First-principles data

GGA-PBEsol gives Ag3Pt [Pm-3m] ([001]–[110] shear strain: +2.4%) a DOS near EF (about ±0.2 eV) of 0.291 states/eV per atom, a ⟨vF⟩ of 8.355 10⁵ m/s, an energy difference ΔE with respect to the unstrained lattice of 1.697 meV per atom and a tangential stress of 1.514 GPa.
LDA (VWN) gives AuZn2 [Immm] a computed band gap of 0.00 eV.
GGA-PBEsol gives ZnHgMg2SeTe3 [Pmm2] a formation energy from the elements of -0.59 eV per atom.
PBEsol+DMFT predicts that Al5W2Ti [P4/mmm] (uniaxial strain ε = +0.5% along [110]) has a largest lasting magnetic moment of any d shell in the paramagnetic regime of 0.162 μB, an instantaneous d-shell moment (maximum over sites) of 1.581 μB and a quasiparticle mass enhancement factor m*/mb of 1.057.
RPA@r2SCAN predicts that W2CrTa3C3 [P3m1] has a formation energy from the elements of -0.37 eV per atom.
HSE06+D3(BJ) gives Zr3S3Se2Te [Cm] a computed band gap of 0.53 eV.
PET-OMat-S (machine-learned potential) predicts that TiLi2Ag2S4 [I-42m] (uniaxial strain ε = -2% along [001]) has an energy difference ΔE with respect to the unstrained lattice of 0.841 meV per atom and an applied uniaxial stress (σ > 0 for tension) of -0.610 GPa.
r²SCAN gives Ge3SnSe2Te2 [P4mm] a computed smallest valence-to-conduction band gap at the same k-point of 0.504 eV.